| formula | symmetry | case | functional | average nearest-neighbor distance ⟨dNN⟩ [Å] | z_max − z_min of the slab's atomic positions [Å] | minimum atomic pair distance r_min [Å] |
|---|---|---|---|---|---|---|
| AgIn2PSe2 (100) surface | I-4m2 | film 6.3 angstroms in thickness | r²SCAN | 2.562 | 4.862 | 2.502 |